Computed values

At the HSE06 level, RhCo2Ni(11-20) (space group P3m1) (6.4 Å slab) (remark: doubtful: it includes the strain energy of another functional's geometry) shows a surface energy of 1.8 J/m².
According to PBEsol, the (010) surface of TaSiC2 (space group Cm) (6.5 Å film) has a surface energy of 2.1 J/m².
At the LDA level, the (010) surface of Au3Sn2Bi (space group P21/m) (8.4 Å film) (remark: doubtful: it includes the strain energy of another functional's geometry) shows a surface energy of 0.8 J/m².
At the PET-OMAD-S+D3(BJ) (machine-learned potential) level, AgSbSe(010) (space group Pnma) (4.3 Å slab) shows a surface energy of 0.5 J/m².
According to PET-MAD-S 1.6 (machine-learned potential), CaLa4Y(110) (space group P4/mmm) (10.4 Å slab) has a surface energy of 0.7 J/m².
At the HSE06 level, SnSi3C(11-20) (space group R3m) (5.5 Å slab) (remark: doubtful: it includes the strain energy of another functional's geometry) shows a surface energy of 0.9 J/m².
According to PBEsol, Mn4Fe2PtNi3(110) (space group P4mm) (6.0 Å slab) (remark: doubtful: the cells may be in different spin or electronic states, so their differences needn't come from the stated change) has a surface energy of 2.3 J/m².
According to PET-OMat-S (machine-learned potential), BaSI(010) (space group C2/m) (6.4 Å slab) has a surface energy of 0.2 J/m².
At the SOGGA level, MnRuNiAl(110) (space group F-43m) (8.2 Å slab) (remark: doubtful: it includes the strain energy of another functional's geometry) shows a surface energy of 2.5 J/m².
At the HSE06 level, the (010) surface of VPd5 (space group Cmmm) (17.1 Å film) (remark: doubtful: it includes the strain energy of another functional's geometry) shows a surface energy of 1.3 J/m².
According to HSE06, the (11-20) surface of BaLa2Co (space group R3m) (6.1 Å film) (remark: doubtful: it includes the strain energy of another functional's geometry) has a surface energy of 0.6 J/m².
At the LDA level, the (10-10) surface of Zn3SeTe2 (space group P63mc) (10.9 Å film) (remark: doubtful: it includes the strain energy of another functional's geometry) shows a surface energy of 0.4 J/m².